At the DFT-HSE06 level, CrPtSbO₆ (P4₂nm, #102) shows a high-frequency dielectric constant of 5.33, an optical refractive index of 2.31, a Δn of 0.208, a below-gap reflectance of 0.157 and an electronic dipole polarizability of 13.8 Å³ per formula unit.
At the r²SCAN+U and HSE06 level, BaSrMnO4 (I4mm) shows a maximum polar-mode LO frequency ω_LO of 674 1/cm.